DFT results

1. BeLi2O2 (I-42d): GW (G0W0@r²SCAN) calculated E_gap 9.05 eV
2. DyNi2B2 (C2/c), interstitial H: r2SCAN (remark: 4f moments left out) binding energy of a single interstitial H atom -0.20 eV, excess volume of the cell with one added H atom over the pristine cell 2.0 Å3, change in total magnetic moment of the cell on adding one H atom 0.00 μ_B
3. AlIr2Si (I4/mmm): r2SCAN enthalpy of formation -0.61 eV atom⁻¹
4. LuLi3Br6 (C2): r²SCAN with spin-orbit coupling, ΔSCF scaled to measurement Bi³⁺ ¹S_0 → ³P_1 absorption energy 3.30 eV
5. AlAcSi(110) (Imma): r2SCAN work function 3.36 eV
6. PdRuY2(110) (Fm-3m): PBE surface formation energy 1.27 J m⁻²
7. 3C-SiC, doped with 10^18.05 cm⁻³ Al, grown at 1600 °C with anion share 1: VASP (PBEsol with hybrid band edges) (remark: in holes, at the solubility limit) base-10 logarithm of the doping limit per cm³ 19.35
8. B2 BeTi(210): r2SCAN work function 3.92 eV
9. MgTiO2 (P63/mmc), (0001) surface: r2SCAN surface formation energy 2.18 J m⁻²
10. SrMgNi3Zn (P-6m2): r2SCAN calculated E_gap 0.00 eV
11. Ru2LaP2 (I4/mmm): r2SCAN theoretical density 7.53 g/cc, cohesion energy 5.81 eV atom⁻¹, DOS at the Fermi level 0.54 per eV per atom
12. Ge2OS (P21), (001) surface: band alignment in G0W0 (on r²SCAN's bands) G₀W₀ ionisation potential (IP) 5.84 eV, E_vac − E_CBM (G0W0, most stable face) 3.26 eV